| Crystal | System | Functional | Remark | ΔE_seg for the most stable segregation site, bulk Ru substitutional reference (negative = attractive) [eV] |
|---|---|---|---|---|
| Ti at the Σ7 (0001) twist grain boundary in hcp Ru | 1 solute atom per 1.33 nm² | r2SCAN | this method missed its lab check | -0.38 |